Computed values

When RbMgBiBr6 (space group P312) is calculated with LAK (remark: doubtful), the electron effective mass is 1.08 m_0.

When Ag2Pb2S3 (space group C2/m) is calculated with rVV10, the electron effective mass is 0.30 m_0.

We ran PBEsol+D3(BJ) on BaSnSeO6 (space group P312) and found that its electron effective mass is 0.58 m_0.

We ran PBEsol on CsKTlTaSe4 (space group I222) and found that its electron effective mass is 0.96 m_0.

We ran r²SCAN on Mg4S2SeTe (space group Amm2) and found that its electron effective mass is 0.28 m_0.

When Sr2ZnO3 (space group Imm2) is calculated with HLE17, the electron effective mass is 0.46 m_0.

When HgZn3TeSe3 (space group Pm) is calculated with r²SCAN, the electron effective mass is 0.09 m_0.

When SrMg5Sb4 (space group P-3m1) is calculated with HLE17, the electron effective mass is 0.37 m_0.

When Mg3In2Se6 (space group R3) is calculated with PBEsol, the electron effective mass is 0.15 m_0.

We ran r²SCAN on Cd2Pb2S3Te (space group R3m) and found that its electron effective mass is 0.66 m_0.

We ran SCAN+rVV10 on InSi3C3N (space group Pm) and found that its electron effective mass is 0.43 m_0.

We ran r²SCAN on MgCu2GeSeTe3 (space group Cm) (remark: doubtful) and found that its electron effective mass is 0.30 m_0.

We ran r²SCAN on BaCuO4 (space group P-1) (remark: doubtful) and found that its electron effective mass is 2.34 m_0.

When AgScS2 (space group P3m1) is calculated with PBEsol, the electron effective mass is 0.82 m_0.

When Na2Mg2Si2O7 (space group P-31m) is calculated with PBEsol, the electron effective mass is 0.42 m_0.

We ran r²SCAN on InMoO4F (space group C2/m) and found that its electron effective mass is 2.60 m_0.